First-principles data

At the r2SCAN on r2SCAN+rVV10 geometries level, the reaction Si-O + H2O → Si-OH + H-O of one molecule with one Si-O bond in amorphous Al2SiO5 (at one 1.61 Å bond picked as typical, with the attacked Si bonded to 4 O, and the leaving O to 2 Si at an angle of 144° to the bond) (remark: not checked against measurements; a learned potential made the glass; other bonds change too; the search is unsure in glasses with a metal) shows an energy of the molecule beside the bond before it reacts (relative to the free gas and the empty glass) of -1.21 eV.
At the r2SCAN on r2SCAN+rVV10 geometries level, the reaction Si-N + H2O → Si-OH + H-N of one molecule with one Si-N bond in non-crystalline SiCN hydrogenated to 21 at.% H (cell formula Si46N32C26H28) (one representative scissile bond of 1.81 Å making angles of 113° and 121° at N, first shells: 3 N and 1 C around the attacked Si, 3 Si around the leaving N) (remark: not checked against measurements; the glass is a bond-switching model; other bonds change too; this glass's gap and easiest reactions may be those of defects) shows an energy of the molecule beside the bond before it reacts (relative to the free gas and the empty glass) of -0.18 eV.
At the r2SCAN+rVV10 level, the reaction Zr-O + NH3 → Zr-NH2 + H-O of one molecule with one Zr-O bond in amorphous phase of ZrO2 (attack on the Zr of an ZrO7 unit at one 2.03 Å bond chosen for a low saddle point, leaving O shared by 3 Zr at 106° and 110° to that bond) (remark: not checked against measurements; a learned potential made the glass; other bonds change too; the search is unsure in glasses with a metal) shows an energy of the molecule beside the bond before it reacts (relative to the free gas and the empty glass) of -0.36 eV.
At the r2SCAN on r2SCAN+rVV10 geometries level, the reaction C=C + HF → C(F)-CH of one molecule with one C=C bond in hydrogen-containing amorphous carbon (36 at.% H, cell formula C96H54) (at one 1.37 Å bond picked for a low product, with the attacked C bonded to 1 H and 2 C, and the double bond's other C to 3 C at angles of 108° and 127° to the bond) (remark: not checked against measurements; the glass is a bond-switching model) shows an energy of the molecule beside the bond before it reacts (relative to the free gas and the empty glass) of -0.27 eV.
According to r2SCAN+rVV10, the reaction Ta-O + NH3 → Ta-NH2 + H-O of one molecule with one Ta-O bond in amorphous Ta2O5 (at one 2.04 Å bond picked for a low transition state, with the attacked Ta bonded to 6 O, and the leaving O to 2 Ta at an angle of 159° to the bond) (remark: not checked against measurements; a learned potential made the glass; other bonds change too; the search is unsure in glasses with a metal; includes a lasting rearrangement of the glass) has an energy of the molecule beside the bond before it reacts (relative to the free gas and the empty glass) of -0.79 eV.
At the PBE0-D3(BJ) on r2SCAN+rVV10 geometries level, the reaction Si-O + HF → Si-F + H-O of one molecule with one Si-O bond in bond-switching model of amorphous SiO2 at normal density (for cleavage of one 1.62 Å bond selected for a low transition-state energy, where the attacked Si has 4 O neighbors and the departing O has 2 Si neighbors, with an Si–O–Si angle of 122°) (remark: not checked against measurements; the glass is a bond-switching model) shows an energy of the molecule beside the bond before it reacts (relative to the free gas and the empty glass) of -0.38 eV.
According to rev-vdW-DF2 on r2SCAN+rVV10 geometries, the reaction Si-Si + HF → Si-F + H-Si of one molecule with one Si-Si bond in amorphous SiOₓ with x = 1.75 (modelled as Si40O70) (at one 2.32 Å bond picked as typical, with the attacked Si bonded to 3 O and 1 Si, and the leaving Si to 2 O and 2 Si at angles of 106°, 106° and 117° to the bond) (remark: not checked against measurements; the glass is a bond-switching model) has an energy of the molecule beside the bond before it reacts (relative to the free gas and the empty glass) of 0.10 eV.
At the PBE0-D3(BJ) on r2SCAN+rVV10 geometries level, the reaction Si-H + HF → Si-F + H2 of one molecule with one Si-H bond in amorphous SiN:H containing 20 at.% hydrogen (modeled as Si44N62H26) (at one typical bond of length 1.47 Å, where the Si under attack is bound to H at 1.47 Å and three N at 1.74, 1.75 and 1.77 Å, and the departing H to 1 Si) (remark: not checked against measurements; the glass is a bond-switching model) shows an energy of the molecule beside the bond before it reacts (relative to the free gas and the empty glass) of -0.68 eV.